Calculated properties

Formula & Symmetry & Method & γ$_{surf}$ [J/m^2] \\
\hline
SnTe$_{5}$(001) & P2/m, monoclinic & r²SCAN & 0.09 \\
Ba$_{2}$S$_{3}$(100) & I4$_{1}$md, tetragonal & r2SCAN+rVV10 & 0.47 \\